{"compound": "rhombohedral B4PAs2Sb(11-20) surface", "space_group": "R3m, #160", "system": "d_slab = 8.5 Å", "method": "MVS", "computed band gap [eV]": 0.6}
{"compound": "Pt7NiSi8", "space_group": "Pm", "system": "Fe substituting for Pt (site 7 of 7), 1 in 14", "method": "DFT (PBEsol)", "density of states within about 0.4 eV of the Fermi level [states/eV per atom]": 0.251}
{"compound": "NbAgRb2S4", "system": "(010) thin film, about 14 Å thick, with selenium in place of the outermost sulfur", "method": "DFT (PBEsol)", "ionization energy [eV]": 4.8}
{"compound": "Mg2Pd3As2", "space_group": "C2/m", "system": "(010) surface, 9.2 Å film", "method": "DFT (PBEsol)", "work function [eV]": 4.5}